compound & symmetry & case & theory & remark & result \\
\hline
Os$_{2}$Al$_{3}$ & I4/mmm & free-standing (110) slab, 0.88 nm thick,, 4-atomic-layer film with current flowing along [1-1-1] at 300 K & PBEsol + non-self-consistent spin-orbit coupling on rescaled r2SCAN geometries & not checked against measurements & ballistic conductance per width 4.37 G₀/nm; ballistic conductance per cross-sectional area 0.386 ×10¹⁵ S/m²; ratio to the bulk's ballistic conductance per area 1.34; ratio to the bulk's conductivity (at the same constant relaxation time) 0.736 \\
Al$_{3}$Ir & P6$_{3}$/mmc & free-standing (0001) slab, 1.16 nm thick,, 9-atomic-layer slab, Al-terminated on both sides, unrelaxed spacing of 1.32 Å to the subsurface Al/Ir layer, T = 300 K, transport along [11-20] & RPBE on rescaled r2SCAN geometries & not checked against measurements & ballistic conductance per width (Fermi level shifted by -0.2 eV) 7.07 G₀/nm; ballistic conductance per width (Fermi level shifted by -0.1 eV) 6.61 G₀/nm; ballistic conductance per width (Fermi level shifted by +0.1 eV) 5.41 G₀/nm; ballistic conductance per width (Fermi level shifted by +0.2 eV) 5.12 G₀/nm \\